We ran r²SCAN on C incorporated on the O sublattice neighboring an interstitial Li atom in monoclinic hafnia (P21/c, No. 14) (charge +1, on the O site with 4 Hf at 2.14 to 2.25 Å, atom: C with 1 O at 1.63 Å, 4 Hf at 2.13 to 2.33 Å and 1 Li at 2.26 Å, part of the defect) and found that its Bader charge of C (ground state) is -1.17 e. When a C atom (in C2H7O3Si; bonded to 3 H and Si; one of 2 alike) of the adsorbed product of the step O-SiHMe2* + O3 → O-SiMe2(OOOH)* (earlier: SiH2Me2 binds at O-H and loses H as H2) on α-cristobalite SiO2(101) with 4.9 Q³ silanols/nm² (adsorbed at an areal density of 0.61/nm²) is calculated with r²SCAN on r²SCAN+rVV10 geometries (remark: the product may have lower forms), the Bader charge of C (ground state) is -0.74 e, the Bader charge of C (with the core hole, counting its charge) is -1.43 e and the adsorbate's gain of Bader electrons with the core hole (which overstates the charge transfer) is 0.08.